Calculated properties

Crystal; System; Method; Remark; Shortest Ag–Se bond length for 6-coordinate Ag [Å]; Longest Ag–Se bond length (6-fold coordinated Ag) [Å]; In–Se bond distance, In coordination number 6 [Å]
one-layer AgInP2Se6 sheet adopting the CuInP2S6 structure; relaxed from a polar starting point, downward polarization; r2SCAN+rVV10; "not checked against measurements; it has no polar well"; 2.86; 2.87; 2.77